{"formula": "Ag2Ge2Sr", "sg": "No. 139", "xc": "DFT (PBEsol)", "electrical resistivity at 300 K [micro-ohm cm]": 11.9}
{"formula": "CaH5NiY", "sg": "No. 107", "xc": "DFT (r2SCAN)", "electrical resistivity at 300 K [micro-ohm cm]": 17.7}